| compound | space group | system | method | remark | result |
|---|---|---|---|---|---|
| RbTlAg₂Te₂ | P-3m1, #164 | P-3m1 configuration, 62% heteroatomic pairs | HSE06 | - | computed electronic band gap 1.29 eV |
| C2N2Te | Cmce | at 1.5 GPa | PBE0-1/3 | - | computed direct gap Eg,dir 5.513 eV |
| Li₅PSe | P4/mmm, #123 | - | HSE06 | - | computed direct gap Eg,dir 2.840 eV |
| HfIr6Sn | Amm2 | - | r2SCAN | - | electronic DOS in a window of about ±0.4 eV centered on the Fermi energy 0.715 states/eV per atom; energy per atom referenced to the P4/mmm atomic arrangement 11.70 meV/atom |
| MgCoAgIn | P-42m, #111 | - | PBEsol | - | volume per atom 16.1 Å³ per atom |
| V₃Mo₂Cr₄ | P-3m1, #164 | - | PET-OMat-S (machine-learned potential) | without LO-TO splitting | maximum zone-center phonon frequency (no LO-TO splitting) 301 cm⁻¹ |
| CaPdO3 | P63mc | - | HSE06 | doubtful | me* 2.89 m0 |
| HfB₁₂ | Fm-3m, #225 | - | PBEsol | - | volume per atom 7.6 Å³ per atom |